Simulation summary

formula & case & method & remark & E − E(bulk P63mc wurtzite + free H$_2$O) at 0 K [meV per cation] & parent bulk energy referenced to wurtzite (P63mc) [meV per cation] \\
\hline
(110) slab in vacuum with 10 cation layers cleaved from bulk rock-salt GaN (space group Fm-3m) & (2×2) cell, 5 H$_2$O(ads)/50 Å² on each side & r2SCAN on r2SCAN+rVV10 geometries & not checked against measurements & 539.8 & 929.5 \\
(110) slab in vacuum with 10 cation layers cleaved from bulk rock-salt AlN (space group Fm-3m) & (2×2) cell, 2 H$_2$O(ads)/46 Å² on each side & r2SCAN on r2SCAN+rVV10 geometries & not checked against measurements & 374.2 & 331.0 \\
(100) slab in vacuum with 8 cation layers cleaved from bulk rock-salt ZnO (space group Fm-3m) & (2×2) cell, 2 H$_2$O(ads)/36 Å² on each side & one-shot HSE06 on r2SCAN+rVV10 orbitals and geometries & not checked against measurements & 289.7 & 256.7 \\